First-principles data

[r2SCAN] ZnSe, Pb at the Zn position (Pb_{Zn}), charge 0, atom: Se with 3 Zn at 2.43 Å and 1 Pb at 2.85 Å, 2.9 Å from the defect: ground-state Bader charge of Se = -0.83 e, Bader charge difference Δq of Se (defective minus pristine crystal) = -0.03 e